We ran r2SCAN+rVV10 on a single Ag adatom on single-layer MoS2 with its in-plane lattice constant expanded by 1.5% in both directions and found that its d_TS(ad–S), shortest, lowest-barrier hop is 2.61 Å, its adatom height at the transition state of the easiest hop, relative to the clean surface's outermost atom is 2.05 Å, its Bader charge at the transition state of the lowest-barrier hop is 0.28 e and its abs(μ_spin) on the adatom (Hirshfeld, easiest-hop saddle) is 0.43 μ_B.
When an individual chlorine adatom on the surface of monolayer 1T-HfS2 is calculated with r2SCAN+rVV10, the d_TS(ad–S), shortest, lowest-barrier hop is 2.45 Å, the adatom height at the transition state of the easiest hop, relative to the clean surface's outermost atom is 2.03 Å, the Bader charge at the transition state of the lowest-barrier hop is -0.31 e and the abs(μ_spin) on the adatom (Hirshfeld, easiest-hop saddle) is 0.50 μ_B.